DFT results

[HSE06 on r2SCAN+rVV10 geometries] polar orthorhombic (Pca21) HfO2 with 6.25% Si on the cation sites, the dopants filling adjacent cation planes in turn, normal to the b axis, stress-free, Hf30Si2O64 cell, uniform polarization reversal with the polar and spacer layers swapping roles (remark: not checked against measurements): energy barrier for polarization reversal = 1.0 meV per formula unit
[r2SCAN+rVV10] Ta,N-codoped polar orthorhombic HfO2 (Pca2₁) with Ta on 6.25% of cation sites and N on 3.12% of anion sites, stress-free, one quasi-random Hf30Ta2O62N2 cell, uniform polarization reversal with oxygen crossing the cation planes, through Pbcm (remark: not checked against measurements): energy barrier for polarization reversal = 165.1 meV per formula unit, end-point energy difference of the switching path (final minus initial) at fixed dopant arrangement = 5.3 meV per formula unit, P_sp (half the switching charge along c) = 67.9 μC/cm²
[GGA-PBEsol] polar orthorhombic (Pca21) Hf0.5Zr0.5O2 with Y on 3.12% of the cation sites, Gd on 3.12% of the cation sites and compensating vacancies on 1.56% of the O sites, stress-free, one quasi-random Hf15Zr15YGdO63 cell, uniform polarization reversal through the tetragonal structure (remark: not checked against measurements): energy barrier for polarization reversal = 46.5 meV per formula unit, end-point energy difference of the switching path (final minus initial) at fixed dopant arrangement = 17.6 meV per formula unit, P_sp (half the switching charge along c) = 49.3 μC/cm²
[HSE06 on r2SCAN+rVV10 geometries] Mg/O co-substituted wurtzite GaN (2.08% of cation sites Mg, 2.08% of anion sites O), stress-free, one quasi-random Ga47MgN47O cell, lowest unconstrained path found for polarization reversal in 48 formula units (remark: not checked against measurements): energy barrier for polarization reversal = 107.7 meV per formula unit
[GGA-PBEsol] noncentrosymmetric orthorhombic Pca2₁ polymorph of HfO2, (111) film at +3% biaxial strain, uniform polarization reversal with oxygen crossing the cation planes, through Pbcm (remark: not checked against measurements): energy barrier for polarization reversal = 194.0 meV per formula unit, P_sp (half the switching charge along c) = 74.2 μC/cm²
[GGA-PBEsol] Zr-doped wurtzite GaN with Zr on 18.8% of cation sites and charge-compensating vacancies on 6.25% of cation sites, stress-free, one quasi-random Ga36Zr9N48 cell, uniform polarization reversal through the layered hexagonal structure (remark: not checked against measurements; includes an atom's hop to another site): energy barrier for polarization reversal = 278.4 meV per formula unit, end-point energy difference of the switching path (final minus initial) at fixed dopant arrangement = 5.2 meV per formula unit, P_sp (half the switching charge along c) = 122.5 μC/cm²
[GGA-PBEsol] polar orthorhombic ZrO2 (space group 29) with cation-site Ba at 3.12% and compensating O vacancies on 1.56% of the O sublattice, (001) film at -3% biaxial strain, one quasi-random Zr31BaO63 cell, uniform polarization reversal with the polar and spacer layers swapping roles (remark: not checked against measurements): energy barrier for polarization reversal = 64.6 meV per formula unit, end-point energy difference of the switching path (final minus initial) at fixed dopant arrangement = 39.1 meV per formula unit, P_sp (half the switching charge along c) = 58.9 μC/cm²
[r2SCAN+rVV10] wz-GaN with a cation-site Sc concentration of 16.7%, (0001) film at -3% biaxial strain, one quasi-random Ga40Sc8N48 cell, uniform polarization reversal through the layered hexagonal structure (remark: not checked against measurements): energy barrier for polarization reversal = 605.1 meV per formula unit, end-point energy difference of the switching path (final minus initial) at fixed dopant arrangement = 0.7 meV per formula unit
[r2SCAN+rVV10] w-GaN:Sc with Sc at 41.7% of cation sites, located in every other (0001) cation plane, stress-free, Ga28Sc20N48 cell, uniform polarization reversal through the layered hexagonal structure (remark: not checked against measurements): energy barrier for polarization reversal = 152.5 meV per formula unit, end-point energy difference of the switching path (final minus initial) at fixed dopant arrangement = 0.1 meV per formula unit
[GGA-PBEsol] Mg-Ti co-doped wurtzite GaN with 25% Mg and 25% Ti on the cation sites, stress-free, one quasi-random Ga24Mg12Ti12N48 cell, uniform polarization reversal through the layered hexagonal structure (remark: not checked against measurements): energy barrier for polarization reversal = 130.4 meV per formula unit, end-point energy difference of the switching path (final minus initial) at fixed dopant arrangement = 14.9 meV per formula unit, P_sp (half the switching charge along c) = 118.8 μC/cm²
[r2SCAN+rVV10] La,F-codoped polar orthorhombic HfO2 (Pca2₁) with La on 3.12% of cation sites and F on 1.56% of anion sites, stress-free, one quasi-random Hf31LaO63F cell, lowest unconstrained path found for polarization reversal in 32 formula units (remark: not checked against measurements): energy barrier for polarization reversal = 60.7 meV per formula unit
[r2SCAN+rVV10] ZnO (wurtzite), (0001) film at -3% biaxial strain, lowest unconstrained path found for polarization reversal in 48 formula units (remark: not checked against measurements): energy barrier for polarization reversal = 85.6 meV per formula unit
[r2SCAN+rVV10] wurtzite AlN with Sc on 8.33% of the cation sites, (0001) film at -1% biaxial strain, one quasi-random Al44Sc4N48 cell, lowest unconstrained path found for polarization reversal in 48 formula units (remark: not checked against measurements): energy barrier for polarization reversal = 85.9 meV per formula unit
[LDA] polar orthorhombic ZrO2 (space group 29) with cation-site Pb at 3.12% and compensating O vacancies on 1.56% of the O sublattice, stress-free, one quasi-random Zr31PbO63 cell, uniform polarization reversal through the tetragonal structure (remark: not checked against measurements): energy barrier for polarization reversal = 42.1 meV per formula unit, end-point energy difference of the switching path (final minus initial) at fixed dopant arrangement = 36.0 meV per formula unit, P_sp (half the switching charge along c) = 50.3 μC/cm²
[r²SCAN] Pca2₁ Hf0.5Zr0.5O2 with Ca on 6.25% and Nb on 12.5% of the cation sites, stress-free, one quasi-random Hf13Zr13Nb4Ca2O64 cell, uniform polarization reversal through the tetragonal structure (remark: not checked against measurements; the tetragonal structure is no minimum here, so the path may pass by others): energy barrier for polarization reversal = 43.8 meV per formula unit, end-point energy difference of the switching path (final minus initial) at fixed dopant arrangement = -17.1 meV per formula unit, P_sp (half the switching charge along c) = 50.8 μC/cm²
[r2SCAN+rVV10] polar orthorhombic Hf0.5Zr0.5O2 (space group 29) with cation-site Sc at 6.25% and compensating O vacancies on 1.56% of the O sublattice, (001) film at +1% biaxial strain, one quasi-random Hf15Zr15Sc2O63 cell, uniform polarization reversal with the polar and spacer layers swapping roles (remark: not checked against measurements): energy barrier for polarization reversal = 36.7 meV per formula unit, end-point energy difference of the switching path (final minus initial) at fixed dopant arrangement = 9.4 meV per formula unit, P_sp (half the switching charge along c) = 46.6 μC/cm²
[GGA-PBEsol] polar orthorhombic (Pca21) Hf0.5Zr0.5O2 with Ga on 18.8% of the cation sites and compensating vacancies on 4.69% of the O sites, stress-free, one quasi-random Hf13Zr13Ga6O61 cell, lowest unconstrained path found for polarization reversal in 32 formula units (remark: not checked against measurements): energy barrier for polarization reversal = 74.7 meV per formula unit
[LDA] wurtzite Al0.83Sc0.17N with In on 4.17% of the cation sites, stress-free, one quasi-random Al38Sc8In2N48 cell, uniform polarization reversal through the layered hexagonal structure (remark: not checked against measurements): energy barrier for polarization reversal = 138.1 meV per formula unit, end-point energy difference of the switching path (final minus initial) at fixed dopant arrangement = 0.7 meV per formula unit, P_sp (half the switching charge along c) = 124.5 μC/cm²
[LDA] Pca2₁ ZrO2 with 18.8% Sn on the cation sites, stress-free, one quasi-random Zr26Sn6O64 cell, uniform polarization reversal through the tetragonal structure (remark: not checked against measurements): energy barrier for polarization reversal = 30.3 meV per formula unit, end-point energy difference of the switching path (final minus initial) at fixed dopant arrangement = 1.3 meV per formula unit, P_sp (half the switching charge along c) = 50.9 μC/cm²
[r²SCAN] wz-Al0.67Sc0.33N with a cation-site La concentration of 8.33%, stress-free, one quasi-random Al28Sc16La4N48 cell, lowest unconstrained path found for polarization reversal in 48 formula units (remark: not checked against measurements): energy barrier for polarization reversal = 55.1 meV per formula unit
[HSE06 on r2SCAN+rVV10 geometries] Pca2₁ HfO2 with Ga on 12.5% and Ta on 12.5% of the cation sites, stress-free, one quasi-random Hf24Ga4Ta4O64 cell, lowest unconstrained path found for polarization reversal in 32 formula units (remark: not checked against measurements; the saddle is unconfirmed): energy barrier for polarization reversal = 4.5 meV per formula unit
[GGA-PBEsol] wz-Al0.67Sc0.33N with a cation-site Lu concentration of 4.17%, stress-free, one quasi-random Al30Sc16Lu2N48 cell, uniform polarization reversal through the layered hexagonal structure (remark: not checked against measurements): energy barrier for polarization reversal = 50.5 meV per formula unit, end-point energy difference of the switching path (final minus initial) at fixed dopant arrangement = 1.0 meV per formula unit, P_sp (half the switching charge along c) = 103.5 μC/cm²
[HSE06 on r2SCAN+rVV10 geometries] polar orthorhombic (Pca21) HfO2 with Sr on 6.25% of the cation sites and compensating vacancies on 3.12% of the O sites, with the dopants filling adjacent cation planes in turn, normal to the polar phase's b axis, stress-free, Hf30Sr2O62 cell, lowest unconstrained path found for polarization reversal in 32 formula units (remark: not checked against measurements; may be too low): energy barrier for polarization reversal = 40.4 meV per formula unit
[GGA-PBEsol] wz-Al0.67Sc0.33N with a cation-site La concentration of 16.7%, (0001) film at +1% biaxial strain, one quasi-random Al24Sc16La8N48 cell, uniform polarization reversal through the layered hexagonal structure (remark: not checked against measurements): energy barrier for polarization reversal = 177.7 meV per formula unit, end-point energy difference of the switching path (final minus initial) at fixed dopant arrangement = 4.0 meV per formula unit, P_sp (half the switching charge along c) = 87.2 μC/cm²